formula	space group	system	functional	remark	result
InPt2Y	P2_1/m	-	PBEsol	doubtful	N(E) within ~0.2 eV of E_F 0.516 states/eV per atom
InAu2Lu2	P4/mbm	(1 0 0) surface plane, 3.9 Å thick film	r2SCAN	doubtful	N(E) within ~0.2 eV of E_F 0.730 states/eV per atom
PdNi2Sn4	C2/m	(110) surface, 11.6 Å film	r2SCAN+rVV10	-	N(E) within ~0.2 eV of E_F 0.546 states/eV per atom
Mg2RuGa	P63/mmc	-	optB88-vdW	-	N(E) within ~0.2 eV of E_F 0.511 states/eV per atom
Co3Si	Cmcm	(0 0 1) surface plane, 10.9 Å thick film	HSE06	doubtful: the cells may be in different spin or electronic states, so their differences needn't come from the stated change	N(E) within ~0.2 eV of E_F 0.197 states/eV per atom; spin polarisation of the electronic states near the Fermi level 51.68 %; largest local spin magnetic moment μ_spin 1.834 μ_B
Ag3Te2	P-42_1m	-	PBEsol	-	N(E) within ~0.2 eV of E_F 0.723 states/eV per atom
VCo3	Pm-3m	-	vdW-DF2	-	N(E) within ~0.2 eV of E_F 0.801 states/eV per atom; Fermi-surface average of v_F 2.897 10⁵ m/s
GaIr3Sc2	P-3m1	(10-10) surface plane, 11.5 Å thick film	r2SCAN	-	N(E) within ~0.2 eV of E_F 0.463 states/eV per atom
Pd2ZrHf3	P4mm	-	optB88-vdW	-	N(E) within ~0.2 eV of E_F 0.714 states/eV per atom
protactinium(IV) oxide (PaO2)	Fm-3m	-	HSE06	-	N(E) within ~0.2 eV of E_F 0.499 states/eV per atom; Fermi-surface average of v_F 3.513 10⁵ m/s
AlCoRu	Cmcm	(0 0 1) surface plane, 6.4 Å thick film	LDA	-	N(E) within ~0.2 eV of E_F 1.557 states/eV per atom; spin polarisation of the electronic states near the Fermi level -13.90 %; largest local spin magnetic moment μ_spin 1.309 μ_B
nickel monogermanide (NiGe)	P6/mmm	(10-10) surface plane, 5.7 Å thick film	WC	doubtful: the k-mesh, or the interpolation on it, may be too coarse	N(E) within ~0.2 eV of E_F 0.638 states/eV per atom